DFT results

diamond (carbon), substitutional titanium atom, μ_tot(q = 0) = 0 μB, μ_tot(q = -1) = 1 μB | HISS (remark: such values missed their lab check) | structural relaxation energy of the q = 0 state from the atomic positions of the q = -1 state: 0.07 eV | Huang–Rhys factor S for relaxation in charge state 0 from the geometry of charge state -1: 2.1 | 1D effective phonon energy ħΩ, charge 0, 0/-1 CCD: 34 meV | structural relaxation energy of the q = -1 state from the atomic positions of the q = 0 state: 0.81 eV | Huang–Rhys factor S for relaxation in charge state -1 from the geometry of charge state 0: 25 | 1D effective phonon energy ħΩ, charge -1, 0/-1 CCD: 33 meV